Calculated properties

Formula  Symmetry  Case  Functional  Remark  Result
Zr4Ag  I4/m  (101) surface, 3.6 Å film  DFT-PBEsol  -  work function Φ 3.43 eV
nickel diphosphide  Pnnm, #58  silver incorporated on the nickel sublattice (AgNi), 25% Ag doping  DFT-r2SCAN  -  a 4.456 Å; lattice parameter b 5.588 Å; unit-cell parameter c 3.573 Å; doped-site bond distance d_avg, averaged over the 6 nearest neighbours 2.463 Å; ΔV/V (per-atom volumes) 8.090 %
Sr2N2F(010) surface  C2/c, #15  d_slab = 6.3 Å  PET-MAD-S 1.6 (machine-learned potential)  -  surface energy per unit area 0.78 J m⁻²
Mg4Co  I4/m  -  SOGGA  -  density of states within about 0.4 eV of the Fermi energy 0.569 states/eV per atom
Ba7Tl12Zn2S14  P1  far pair  DFT-HSE06  -  calculated max. energy gap near E_F 1.592 eV; calculated energy gap between occupied and unoccupied states 1.592 eV
Pd6Ge2S  P-62m, #189  -  DFT-HSE06  -  density of states within about 0.2 eV of the Fermi energy 0.281 states/eV per atom
Hf2Pd  Fd-3m  neutral Hf vacancy (6-fold site), 24-atom cell  DFT-PBEsol  -  density of states within about 0.4 eV of the Fermi energy 1.186 states/eV per atom
CoPt2Ni  R-3m  (11-20) surface, 12.0 Å film  DFT-HSE06  -  work function Φ 4.62 eV
LaOAt  -  neutral oxygen vacancy defect (VO) in a sheet, 24 atoms/cell  DFT-PBEsol  -  VBM depth below vacuum 3.66 eV
AuCoF6  -  rhodium incorporated on the cobalt sublattice (RhCo) in a sheet, 1 out of 4  DFT-HSE06  -  calculated max. energy gap near E_F 1.704 eV; calculated energy gap between occupied and unoccupied states 1.704 eV; net spin magnetization integrated over the cell 12 μ_B; largest local spin magnetic moment μ_spin 3.137 μ_B
TaH2  Fm-3m  -  TM  -  volume 7.6 Å³ per atom
MnV3Cr3Ru  Pmmm, #47  -  OFR2  -  density of states within about 0.4 eV of the Fermi energy 0.721 states/eV per atom
YPtPdIn  F-43m  (110) surface, 7.1 Å film  DFT-PBEsol  -  surface energy per unit area 1.17 J m⁻²
Sc5Se4  I4/m, #87  -  HISS  -  density of states within about 0.4 eV of the Fermi energy 0.618 states/eV per atom
HfSnGe2O8  C2/m, #12  nitrogen incorporated on the oxygen sublattice (NO) (next to 1 Ge, 1 Hf and 1 Sn), 1 out of 24  DFT-PBEsol  -  net spin magnetization integrated over the cell 1 μ_B; largest local spin magnetic moment μ_spin 0.591 μ_B
Sc4Co2Cu(0001) surface  R-3m, #166  d_slab = 14.1 Å  DFT-HSE06  -  work function Φ 2.85 eV
Ba4MgIn  P4/mmm, #123  -  DFT-r2SCAN  -  volume 49.2 Å³ per atom
BaSr4Ca  P4/mmm  (110) surface, 13.3 Å film  DFT-HSE06  doubtful: the cells may differ in a second way, such as a distortion that only some of them made, so their differences needn't come from the stated change  work function Φ 2.54 eV
Zr3C2O  C2/m, #12  nitrogen incorporated on the oxygen sublattice (NO), 1 out of 6  DFT-PBEsol  -  ΔE_sub 1.80 eV
HfZrCTe(11-20) surface  P-3m1, #164  d_slab = 8.7 Å  DFT-r2SCAN  -  work function Φ 3.99 eV
Mg8SiSn3  -  (111) film, about 12 Å thick, with Hg for the outermost Mg  DFT-PBEsol  -  mean nearest-neighbour (NN) spacing 2.748 Å; thickness between the outermost atoms 8.543 Å; distance from a substituted site to the nearest host atom in the film 2.575 Å
NbWAl10  P312, #149  silicon incorporated on the aluminum sublattice (SiAl) (site 2 of 5), 1 out of 40  DFT-r2SCAN  -  ΔE_sub 0.30 eV
Na2CdSiSeS3  Cm, #8  -  AM05  -  harmonic mean of the directional hole effective masses 0.971 m_0; E_mix (ref. Na2CdSiSe4 and Na2CdSiS4, both I-42m) 2.994 meV/atom
GeSi5C5Sn  Pm, #6  antimony incorporated on the tin sublattice (SbSn), 1 out of 4  SG4  doubtful: it includes the strain energy of another functional's geometry  ΔE_sub 1.09 eV
RuCrO4  Cmmm  (010) surface, 9.6 Å film  DFT-r2SCAN  doubtful  density of states within about 0.2 eV of the Fermi energy 0.440 states/eV per atom; spin polarization around the Fermi energy 37.75 %; largest local spin magnetic moment μ_spin 2.097 μ_B
ScAgV2O7  C2, #5  tungsten incorporated on the vanadium sublattice (W_V), 1 out of 6  MS0  -  calculated energy gap between occupied and unoccupied states 0.830 eV
Zr8NO2  -  (10-10) thin film, ~12 Å thick, indexed on the ordered crystal's axes  DFT-PBEsol  -  work function Φ 3.18 eV
MnTiVS4  Cm, #8  -  DFT-PBEsol  -  formation energy per atom -1.10 eV atom⁻¹
CrPO5  P4/n, #85  2D sheet, 1L nanosheet  DFT (LDA)  -  largest local spin magnetic moment μ_spin 1.077 μ_B
VW3Cr4  P4/mmm  (110) surface, 8.4 Å film  r²SCAN+rVV10  -  work function Φ 4.96 eV
Fe4CoNi3Pt4  Imm2  -  DFT-r2SCAN  -  volume 12.8 Å³ per atom
NbW2MoS8  P1, #1  bismuth incorporated on the tungsten sublattice (BiW) (site 1 of 2), 1 out of 6  r²SCAN+rVV10  -  density of states within about 0.4 eV of the Fermi energy 0.236 states/eV per atom